First-principles data

With a learned potential, on a structure that the potential relaxed and DFT didn't, we obtain for HfO5SnZr (space group #15) a volume by a learned potential, on a structure that it relaxed and DFT didn't of 15.48 Å³ per atom, a formation energy by a learned potential, on a structure that it relaxed and DFT didn't of -2.968 eV per atom and an energy above rivals by a learned potential, on a structure that it relaxed and DFT didn't of 300 meV per atom.